Calculated properties

Calculations on HfNi14Ga [P4/mmm] with r²SCAN yield a computed band gap of 0.0 eV.